First-principles data

1. hexagonal LiAlPBr (space group P63mc): GGA-PBEsol average volume per atom 23.9 Å3/atom